Calculated properties

Compound  System  Functional  Remark  C 1s CLS (zero at C attached to 3 H and C in gas-phase AlEt3) [eV]  Initial-state part of the C 1s shift (relative to C bonded to 3 H and C in gaseous AlEt3) [eV]  Final-state (screening) part of the C 1s shift (relative to C bonded to 3 H and C in gaseous AlEt3) [eV]
bare monoclinic-phase HfO2 (-111) substrate  C atom (bonded to 3 H and C; 2.3 Å above the adsorbate-free surface's top heavy atom) of intact adsorbed AlEt3, surface coverage 0.76 nm⁻²  r2SCAN ΔSCF on r2SCAN+rVV10 geometries  not checked against measurements  -1.03  0.08  -1.11